{"compound": "gas-phase reaction NbBr5 + H2O → NbBr4(OH) + HBr", "method": "transition-state theory on r²SCAN-D4//PBE0-D3(BJ)", "remark": "not checked against measurements; the barrier from the reactants' complex may be much higher", "lg(k′/s⁻¹) at 200 °C and 100 Pa coreactant partial pressure, pseudo-first-order": 1.5, "lg(k′/s⁻¹) at 300 °C and 100 Pa coreactant partial pressure, pseudo-first-order": 1.7, "lg(k′/s⁻¹) at 400 °C and 100 Pa coreactant partial pressure, pseudo-first-order": 1.8}
{"compound": "gas-phase reaction Ti(OMe)4 + H2S → Ti(OMe)3(SH) + MeOH", "method": "transition-state theory on PBE0-D3(BJ)", "remark": "not checked against measurements; the saddle lies below the separated products; the barrier from the reactants' complex may be much higher", "lg(k′/s⁻¹) at 200 °C and 100 Pa coreactant partial pressure, pseudo-first-order": -0.4, "lg(k′/s⁻¹) at 300 °C and 100 Pa coreactant partial pressure, pseudo-first-order": 0.1, "lg(k′/s⁻¹) at 400 °C and 100 Pa coreactant partial pressure, pseudo-first-order": 0.5}
{"compound": "gas-phase reaction SiPh(OMe)3 + H2O → SiPh(OH)(OMe)2 + MeOH", "method": "transition-state theory on ωB97M-V//PBE0-D3(BJ)", "remark": "not checked against measurements; the barrier from the reactants' complex may be much higher", "lg(k′/s⁻¹) at 200 °C and 100 Pa coreactant partial pressure, pseudo-first-order": -9.3, "lg(k′/s⁻¹) at 300 °C and 100 Pa coreactant partial pressure, pseudo-first-order": -7.4, "lg(k′/s⁻¹) at 400 °C and 100 Pa coreactant partial pressure, pseudo-first-order": -6.1}
{"compound": "gas-phase reaction ZnI2 + HF → ZnFI + HI", "method": "transition-state theory on ωB97M(2)//PBE0-D3(BJ)", "remark": "not checked against measurements; the saddle lies below the separated products; the barrier from the reactants' complex may be much higher", "lg(k′/s⁻¹) at 200 °C and 100 Pa coreactant partial pressure, pseudo-first-order": -3.1, "lg(k′/s⁻¹) at 300 °C and 100 Pa coreactant partial pressure, pseudo-first-order": -1.8, "lg(k′/s⁻¹) at 400 °C and 100 Pa coreactant partial pressure, pseudo-first-order": -0.9}